{"formula": "atomic Si (one atom) on free-standing graphene with a single-ring hexavacancy lined by 6 O atoms in place of its rim carbons", "xc": "RPBE-D3(0) on r2SCAN+rVV10 geometries", "remark": "barely checked against measurements", "E(host) + E(free atom) − E(host + atom) at the lowest-energy site [eV]": 2.49}
{"formula": "diamond cubic elemental silicon", "case": "substitutional Bi next to a C interstitial (Bi_Si–C_i), overall spin moment 0 μB when the defect charge is +1, 1 μB when it is 0, metastable arrangement when it is 0", "xc": "DFT-HSE06", "remark": "such energies were too low in their lab check", "Eem for electron capture at q = +1 (vertical, if radiative) [eV]": 0.38, "vertical absorption energy for exciting an electron from the defect at charge 0 to the conduction band [eV]": 0.63, "vertical transition energy for radiative hole capture, initial charge state 0 [eV]": 0.51, "optical ionization energy (vertical) for hole detrapping from charge +1 [eV]": 0.76}
{"formula": "Q³ α-cristobalite SiO2(101) surface (4.9 SiOH nm⁻²)", "case": "band of the Si-O stretch of OH bonded to Si (mixed with the bend of OH bonded to Si; motion of the slab's own bonds; 6 modes per cell) at the reacting site before the step O-H* + SiMe3(NEt2) → O-SiMe2(NEt2)* + CH4, 1.6 nm² per periodic cell", "xc": "rev-vdW-DF2", "remark": "not checked against measurements", "integrated IR absorption intensity per cell, polarised along the surface normal [km/mol]": 400}
{"formula": "clean Si0.25Ge0.75(001)-2×1", "case": "band of the antisymmetric P-H stretch of PH2 bonded to Si (one mode per cell) at the reacting site after the step PH3(g) → PH2* + H* (at the two atoms of one dimer (bare Si and bare Si)), 2.5 nm² cell", "xc": "rev-vdW-DF2", "remark": "the product may have lower forms", "mean bond distance of the stretching bonds [Å]": 1.437}
{"formula": "CuAl2 (θ phase) (211) twin boundary with In on Al sites", "case": "0.74 nm² per solute atom", "xc": "RPBE", "remark": "not checked against measurements", "Rice-Wang embrittlement energy per solute atom, signed negative for embrittlers and positive for cohesion enhancers, solute not redistributed after cleavage [eV]": -0.35}
{"formula": "monoclinic hafnium(IV) oxide", "sg": "No. 14", "case": "substitutional Ca impurity at the Hf site next to a substitutional F impurity at the O site (CaHf–FO), charge 0, spin 1/2, on the O site with 3 Hf at a mean 2.08 Å, about C1 symmetry, nucleus: Hf with 7 O at 2.02 to 2.34 Å, 2.04 Å from the atom with the most spin", "xc": "r2SCAN on HSE06 geometries", "remark": "this charge is never the stable one", "Voronoi atomic spin population ρ [electrons]": -0.014}
{"formula": "α-PdCl2(110) surface", "case": "reaction Pd* + 2 Cl* + CH3OH(g) → Pd vacancy + PdCl(OCH3)(g) + HCl(g) at a top Pd atom (originally bonded to 4 Cl), 1.55 nm² slab cell", "xc": "rev-vdW-DF2//r2SCAN+rVV10", "remark": "r2SCAN+rVV10 missed its lab check on which materials etch", "net reaction energy per atom removed [eV]": 5.06}
{"formula": "the reaction BH2OC(CH3)(CHC(CH3)(O))* → BHOC(CH3)(CHC(CH3)(O))* + H* on Ru(0001)", "xc": "r2SCAN+rVV10//rev-vdW-DF2", "remark": "the same calculation in rev-vdW-DF2 missed its lab check; a lower, chelated state may have been missed", "activation barrier relative to the adsorbed reactant [eV]": 0.03}
{"formula": "rhodium monosilicide (RhSi)", "sg": "No. 62", "case": "He trapped at a vacancy of Rh", "xc": "DFT-r2SCAN", "remark": "not checked against measurements", "log₁₀(N_vac/N_host) for a trapped He fraction of 0.5 at T = 100 °C": -31.0, "log₁₀(N_vac/N_host) for a trapped He fraction of 0.5 at T = 400 °C": -17.4, "log₁₀(N_vac/N_host) for a trapped He fraction of 0.5 at T = 800 °C": -11.2}
{"formula": "Ta diffusion in bulk fcc Rh", "xc": "RPBE", "remark": "the same calculation in r2SCAN missed its lab check", "relative energy of substitutional Ta, referenced to the most stable Ta state there [eV]": 0.00, "E(Ta_Rh + V_Rh pair) − E(most stable Ta state there) [eV]": 1.59}
{"formula": "PbTe", "sg": "Fm-3m", "case": "cleavage on the (110) plane, cut between atomic planes 2.31 Å apart, with Pb and Te outermost on both sides", "xc": "r2SCAN+rVV10 on r2SCAN geometries", "remark": "not checked against measurements; may depend on the slab's thickness", "Griffith work of fracture after relaxation in a 1×1 in-plane cell (both fracture surfaces together) [J m-2]": 1.016}
{"formula": "indium monophosphide (InP)", "sg": "No. 216", "case": "ordered alloy with Mg on 1 of 8 In sites, F-43m In7MgP8 cell, zero net charge, (111)[11-2] shear deformation with all other strains free to relax", "xc": "DFT-r2SCAN", "strain normal to the shear plane at 21% shear strain [%]": -0.8, "strain normal to the shear plane at 24.5% shear strain [%]": -1.1, "strain normal to the shear plane at 28% shear strain [%]": -1.4, "strain normal to the shear plane at 31.5% shear strain [%]": -1.7, "strain normal to the shear plane at 35% shear strain [%]": -2.0, "strain normal to the shear plane at 36.8% shear strain [%]": -2.2}
{"formula": "atomic Ni adsorbed on Ni-terminated δ-Ni2Si(100) (axes b < a < c) precovered with 8.6 SiCl per nm²", "case": "slab cell with a surface area of 1.05 nm²", "xc": "optB88-vdW//rev-vdW-DF2", "remark": "the same calculation in rev-vdW-DF2 missed its lab check on clean surfaces; the layer rearranges into a lower form than its reference", "formation energy, Ni(s) reference [eV]": -0.27, "change in adsorbate binding energy from the clean surface (positive = weakened, negative = strengthened) [eV]": -0.29}
{"formula": "an adlayer of MeCp on Si-terminated HfSi(210) (axes b < c < a)", "case": "2.14 nm² cell", "xc": "r2SCAN+rVV10//rev-vdW-DF2", "remark": "not checked against measurements; the surface itself rearranges", "average formation energy per adsorbate with respect to CH4 and H2 gases, 3.7 adsorbates/nm² [eV]": 6.36}
{"formula": "α-quartz GeO2", "sg": "P3121", "case": "Al on Ge's site, charge 0, spin 1/2, about C1 symmetry, nucleus: Ge with 4 O at 1.71 to 1.75 Å, 3.48 Å from the atom with the most spin", "xc": "DD-PBE0 on HSE06 geometries", "remark": "HSE06, which gave the structure, may spread the hole too far", "⁷³Ge quadrupolar coupling constant [MHz]": 17.8, "Voronoi atomic spin population ρ [electrons]": -0.001}
{"formula": "reaction Ni(CH2CHCH2)(Cp)* → Ni(Cp)* + CH2CHCH2* on Ni/Si-terminated NiSi(111) precovered with 1.9 (Cp) per nm²", "case": "slab cell with a surface area of 1.54 nm²", "xc": "RPBE//rev-vdW-DF2", "remark": "the clean surface was searched harder than the layer; DFT didn't follow the whole path; the clean surface's cell may differ in width; it binds differently on the clean surface", "ETS(covered) − ETS(clean), both relative to the gas phase [eV]": 0.07}
{"formula": "As-doped ZnO (P63mc, 6.25% of Zn sites substituted, 2.6×10²¹ cm⁻³)", "case": "periodic array of neutral dopants, undoped r2SCAN lattice, site symmetry m, no SOC", "xc": "TASK on r2SCAN geometries", "remark": "the same calculation in HSE06 missed its lab check; the Fermi level is uncertain", "Fermi level position with respect to the valence band edge (EF − Ev) [eV]": 3.612, "doping-induced increase in optical bandgap [eV]": 1.781}
{"formula": "hydroxylated monoclinic ZrO2(-111), with 4.5 bridging OH per nm²", "case": "C atom (bonded to H, 2 C and Pt; one of 3 alike) of intact adsorbed Pt(MeCp)Me3, coverage 0.75 per nm²", "xc": "r2SCAN ΔSCF on r2SCAN+rVV10 geometries", "remark": "its lab check passed, but had no case like this", "C 1s BE (vs. E_vac of the adsorbate-free surface, one-point calibration to experiment) [eV]": 289.39}
{"formula": "wurtzite-phase AlN(0001) film with top and bottom IrAl(110) electrodes shorted together", "case": "8 cation planes thick, CsCl-type IrAl strained to fit the film, abrupt single-domain model, polarized from bottom to top, with one N vacancy in the outermost layer at the top interface, one per 83 Å², neutral cell", "xc": "r2SCAN+rVV10", "remark": "not checked against measurements; the electrode is strained by up to 5.8%", "vacancy formation energy E_f (N2 reference at 0 K, no correction) [eV]": 3.39, "ΔNe (Bader, defect to bottom electrode's own atoms)": 0.07, "Bader electron transfer from the defect to the top electrode atoms": 0.70}
{"formula": "the gas-phase protolysis MoCl2F4 + HCl → MoCl3F3 + HF", "xc": "PBE0-D3(BJ)//ωB97X-D3(BJ)", "remark": "the same calculation in ωB97M-V missed its lab check on activation energies", "activation enthalpy at 298 K relative to the separated reactants on the singlet surface [kJ/mol]": 78.0}
{"formula": "diamond-cubic germanium", "case": "substitutional B next to substitutional S (BGe–SGe), at the measured lattice, charge 0, spin 1/2, about Cs symmetry, nucleus: Ge with 4 Ge at 2.45 Å, 6.12 Å from the atom with the most spin, mean of 2 alike", "xc": "DFT-HSE06", "Voronoi atomic spin population ρ [electrons]": 0.021, "s contribution to the site's PAW-sphere spin magnetisation [electrons]": 0.003, "PAW-sphere p spin population of the atom [electrons]": 0.010}
{"formula": "wurtzite AlN", "sg": "P63mc", "case": "Re on Al's site, net spin 1 μB at charge -1 and 0 μB at charge -2, in a metastable form at charge -1", "xc": "DFT-r2SCAN", "remark": "a lower electronic state was found; such barriers missed their lab check, and real ones can be far lower", "classical electron trapping barrier from configuration-coordinate potential energy curves, defect charge -1 before capture [eV]": 0.00, "Marcus electron-capture barrier, q = -1 [eV]": 0.00}
{"formula": "rhombohedral LaAlO3", "sg": "R-3c", "case": "Hf on Al's site next to Sr on La's site, in its lowest form at each charge", "xc": "HSEsol", "remark": "rough, as the host's stress is far from linear; the supercell may bias an open shell's anisotropy; not checked against measurements", "∂E^f/∂ε_biax, (001) plane, tensile ε > 0, q = +2, EF = VBM [meV/%]": -383, "lowest slope of formation energy vs. tensile strain among defect orientations, uniaxial stress along [100], charge +2, Fermi level at the valence band maximum [meV/%]": -126, "max. dE_f/dε over orientations (uniaxial stress ∥ [100], tensile ε > 0, q = +2, EF = E_VBM) [meV/%]": -34}
{"formula": "third intermediate in the aqueous cleavage of the B-N bond of B(NH2)2-NHB(NH2)2 (a cluster model of boron nitride) by HF with H3O⁺", "case": "3 further explicit waters, etchant at 1 mol/L, its parts already together, associative path; at this point: adduct", "xc": "B3LYP-D4/C-PCM", "B–N_LG distance (LG: leaving group) [Å]": 1.572, "internuclear separation R(B–F) of the new bond [Å]": 1.402, "angle between the newly bound group and the leaving group at the reaction center [deg]": 109}